DFT results

compound & case & method & remark & result \\
\hline
Al-site Si at the [001] symmetric tilt Σ5 (210) boundary in the L1₂ intermetallic Al$_3$Sc & substituting for Al 3.9 Å from the boundary plane, one solute atom per 1.12 nm² & r²SCAN & not checked against measurements & segregation energy from a substitutional site in bulk Al3Sc (negative if bound) -0.08 eV \\
Al-site Cu at the commensurate Al$_3$Sc(111)/TiN(111) heterointerface, N-terminated on the TiN side & one solute atom per 0.87 nm², matched at 1:4 surface cells, rotated by 0°, TiN strained by -3.4% and -3.4% & GGA-PBEsol & not checked against measurements; an idealized interface, with no sites tried inside the TiN & segregation energy from a substitutional site in bulk Al3Sc (negative if bound) (most stable site) 0.08 eV \\